Calculated properties

| compound | space group | system | method | result |
|---|---|---|---|---|
| Li4PCl | R-3m | (11-20) surface, 8.4 Å film | MACE-MPA-0+D3(BJ) (machine-learned potential) | surface energy 0.61 J/m2 |
| CaSiGe | #160 | substitutional Sb impurity at the Ge site, dopant: Sb, 25% | LDA (VWN) | density of states within about 0.4 eV of the Fermi level 0.348 states/eV per atom |
| ScLaTe | - | (100)-oriented film, ~9 Å thick, indexed on the ordered crystal's axes, outermost Sc replaced by W | r²SCAN | density of states within about 0.2 eV of the Fermi level 0.574 states/eV per atom |
| thortveitite-type In2Ge2O7 | C2/m | (110) surface, 10.6 Å film | GGA-PBE | mean distance to the nearest neighbour 1.856 Å; distance between the film's outermost nuclei 9.927 Å; shortest distance between two atoms 1.772 Å |